Computed values

Crystal; Case; Method; Remark; Result
O vacancy with added 2 H near the interface of HfO2/SiO2 on Si(001) (model 2); distance from interface 1 0.0 Å, within Si, upper (001) face adjoining SiO₂; DFT (r2SCAN); "one site in one model; not checked against measurements"; "Eb relative to 2 free H atoms (positive if bound), at fixed charge q = 0 4.93 eV; Eb relative to 2 isolated H atoms (Eb > 0 if bound), EF at the valence band maximum of Si 4.93 eV; energy gained on binding 2 isolated hydrogen atoms, Fermi level at mid-gap of Si 4.93 eV; Eb relative to 2 isolated H atoms (Eb > 0 if bound), EF at the conduction band minimum of Si 4.93 eV"
O vacancy with 2 added H atoms near the amorphous HfO₂/amorphous SiO₂ interface; 5.5 Å into the a-HfO₂ from interface 1; DFT (r2SCAN); "one site in one model; not checked against measurements"; "Eb relative to 2 free H atoms (positive if bound), at fixed charge q = +1 4.58 eV; Eb relative to 2 free H atoms (positive if bound), at fixed charge q = 0 6.58 eV; Eb relative to 2 free H atoms (positive if bound), EF at the CBM of a-HfO₂ 6.58 eV"